DFT results

Compound & Space group & System & Theory & Remark & Result \\
\hline
LaSO(110) surface & Cmce & film thickness 5.4 Å & revPBE & - & valence band maximum below the vacuum level 3.7 eV \\
SnSiO4 & P21 & P at the O position (PO) (site 1 of 4), 1-in-16 replacement & MACE-MPA-0 (machine-learned potential) & - & substitution energy E_sub 4.9 eV \\
MgZnO2(110) surface & P4/mmm & film thickness 6.4 Å & PBE+D4 & doubtful: it includes the strain energy of another functional's geometry & specific surface energy 1.0 J/m² \\
CuAu-type NaBi(110) surface & - & film thickness 4.9 Å & PBE & - & work function φ 3.0 eV \\
B2 TiRu(110) surface & - & film thickness 10.8 Å & r2SCAN & - & average nearest-neighbor distance 2.603 Å; extent of the slab's atomic coordinates along the surface normal 8.710 Å; shortest interatomic distance d_min 2.526 Å \\
double perovskite Ba2ScNbO6 & - & K at the Ba position (KBa), 1-in-6 replacement & LDA & - & lattice parameter along the a axis 8.136 Å; average distance from the impurity site to the 12 nearest atoms 2.904 Å; ΔV/V (per-atom volumes) -0.358 % \\
Mo3S4SeTe & Cm & - & PET-OMat-S+D3(BJ) (machine-learned potential) & - & isotropic shear modulus μ (Hill approximation) 35.94 GPa; VRH Young's modulus 89.49 GPa; Poisson's ratio νH in the Hill approximation 0.245 \\
Zn3STe2 & P3m1 & neutral Te vacancy (site 3 of 4), 36-atom cell & HSE06@PBE & - & calculated widest DOS gap near the Fermi level EF 0.962 eV; calculated HOMO-LUMO gap 0.962 eV \\
Rh2Cu & I4/mcm & (101) surface, 7.3 Å film & PBE & - & net spin moment 0.0 μB per atom \\
Ir2Co3(001) surface & Immm & film thickness 6.5 Å & PBE & - & specific surface energy 2.7 J/m² \\
BaSrRuO4(100) surface & I4mm & film thickness 7.8 Å & PBEsol & - & work function φ 2.9 eV \\
PtNiSi2 & P4mm & - & PBEsol & - & density of states within about 0.2 eV of the Fermi energy 0.262 states/eV per atom; ⟨vF⟩ 5.657 10⁵ m/s \\
GeSi5N8 & Pm & neutral Ge-on-N antisite (site 6 of 8), 28-atom cell & RPBE & - & calculated widest DOS gap near the Fermi level EF 2.238 eV; calculated HOMO-LUMO gap 0.000 eV \\
beta-indium(II) selenide & P63/mmc & 2D sheet, 1-layer & PET-OMat-S+D3(BJ) (machine-learned potential) & - & formation energy -0.4 eV/atom \\
In4AsP3 & P-43m & Ge at the P position (GeP), 1-in-12 replacement & r2SCAN & doubtful & substitution energy E_sub 1.6 eV \\
InAlPAs(11-20) surface & P3m1 & film thickness 6.2 Å & PBE & - & average nearest-neighbor distance 2.451 Å; extent of the slab's atomic coordinates along the surface normal 4.852 Å; shortest interatomic distance d_min 2.327 Å \\
CdBeSeTe & P3m1 & - & PBE & - & atomic volume 26 Å3/atom \\
PtGa2 & I4/mmm & (001) biaxial strain, ε∥ = -0.8% & PBE & - & density of states within about 0.4 eV of the Fermi energy 0.401 states/eV per atom \\
CdHgSe2 & P-4m2 & neutral F interstitial defect (F_i), 32-atom supercell, elemental reference states & r2SCAN & doubtful: it includes the strain energy of another functional's geometry & formation energy E_f -1.7 eV \\
Cs3KLi2La2Cl12 & P-4m2 & - & PET-OMat-S (machine-learned potential) & - & largest normal-mode wavenumber at the simulation cell's Brillouin-zone center 267.4 cm⁻¹; formation energy referenced to the Fm-3m phases of Cs2LiLaCl6 and K2LiLaCl6 0.480 meV per atom \\
ScInN2 & - & (11-20) thin film, ~7 Å thick & PW91 & - & electron affinity (EA) 3.3 eV \\
Cu3Au-type ZrIr3 & - & - & LDA & - & formation energy -0.8 eV/atom \\
AlBNSb & R3m & (11-20) surface, 5.1 Å film & PBEsol & - & work function φ 4.4 eV \\
tetragonal lead(II) titanate & - & In at the Pb position (InPb), with 25% indium & RPBE+U & - & net μ_spin per cell 1 μ_B; maximum spin magnetic moment on a single atom 0.407 μ_B \\